DFT results

monoclinic hafnium(IV) oxide (space group P21/c), tungsten incorporated on the hafnium sublattice, charge 0, spin 1, about C1 symmetry, nucleus: W with 7 O at 2.02 to 2.19 Å, part of the defect and with the most spin by HSE06 (remark: transition-metal guests' couplings missed their lab check; much of the isotropic part may be the PAW potential's error; the PAW potential made test molecules' isotropic parts too large; the orbital term is left out, and may be large; the isotropic part lacks core polarization; in a test radical the isotropic part was over 25% off the all-electron value) => principal ¹⁸³W hyperfine value (smallest in size) -159 MHz, principal ¹⁸³W hyperfine value (middle in size) -179 MHz, principal ¹⁸³W hyperfine value (largest in size) -198 MHz
4H-carborundum (space group P63mc), tungsten in an interstitial position, 4H polytype, charge +1, spin 1/2, about C3v symmetry, nucleus: W with 6 C at 2.19 to 2.31 Å and 6 Si at 2.21 to 2.55 Å, part of the defect and with the most spin by HSE06 (remark: transition-metal guests' couplings missed their lab check; much of the isotropic part may be the PAW potential's error; the PAW potential made test molecules' isotropic parts too large; the orbital term is left out, and may be large; the isotropic part lacks core polarization; in a test radical the isotropic part was over 25% off the all-electron value) => principal ¹⁸³W hyperfine value (smallest in size) -57.9 MHz, principal ¹⁸³W hyperfine value (middle in size) -111 MHz, principal ¹⁸³W hyperfine value (largest in size) -111 MHz
InGaZnO4 (space group P2/m), W on In's site next to a vacancy of Zn, Ga and Zn ordered in rows, charge +2, spin 1/2, on the In site with 6 O at a mean 2.19 Å, about C1 symmetry, nucleus: W with 7 O at 1.80 to 2.38 Å, part of the defect, 4.26 Å from the atom with the most spin by HSE06 (remark: transition-metal guests' couplings missed their lab check; not fully relaxed; the PAW potential made test molecules' isotropic parts too large; the isotropic part lacks core polarization; in a test radical the isotropic part was over 25% off the all-electron value) => principal ¹⁸³W hyperfine value (smallest in size) -0.02 MHz, principal ¹⁸³W hyperfine value (middle in size) -0.06 MHz, principal ¹⁸³W hyperfine value (largest in size) -0.18 MHz